intergranular copper diffusion along the Σ3(111)[1-10] symmetrical tilt boundary in fcc aluminum | DFT (r2SCAN) (remark: this method missed its lab check) | migration energy of the Cu–vacancy pair on Al sites along [1-10]: 0.59 eV | migration energy of the Cu–vacancy pair on Al sites along [11-2]: 0.59 eV | barrier to copper migration by an interstitial or interstitialcy mechanism along [1-10]: 0.55 eV | barrier to copper migration by an interstitial or interstitialcy mechanism along [11-2]: 0.55 eV